* Ti$_2$NbIn (110) [P4/mmm], 4.7 Å film: HSE06 (remark: doubtful: it includes the strain energy of another functional's geometry) E$_{surf}$ 1.86 J/m^2
* YbZnPb (10$\bar{1}$0) [P6$_3$mc], 4.1 Å film: GAM (remark: doubtful: it includes the strain energy of another functional's geometry) E$_{surf}$ 0.66 J/m^2
* Ca4Ag2InGa [R-3m], (11-20) surface, 10.4 Å film: PBEsol E$_{surf}$ 0.70 J/m^2
* In2AlAs3 [P-3m1], (10-10) surface, 10.2 Å film: LDA (remark: doubtful: it includes the strain energy of another functional's geometry) E$_{surf}$ 0.80 J/m^2